Calculated properties

With CCSD(T) with measured sublimation enthalpies, we obtain for the reaction Rh(acac)(CO)2(g) → Rh(s) + CH2CO(g) + C2H2(g) + 3 CO(g) + 3/2 H2(g) (acac: acetylacetonate) a ΔrH(298 K) of 5.09 eV.
Calculations on the fragmentation of surface-bound SiI₃OCH(CH₂N(CH₃)₂)(CH₃) into SiI₃ and 1-dimethylamino-2-propanolate (dmap) adsorbates on NiSi₂(111) with silicon termination (dmap: 1-dimethylamino-2-propoxide) with optB88-vdW//rev-vdW-DF2 (remark: the same calculation in rev-vdW-DF2 missed its lab check; only an estimate, as no saddle converged) yield an activation barrier relative to the adsorbed reactant of 0.12 eV and an apparent activation energy relative to the gas-phase reactant of -1.42 eV.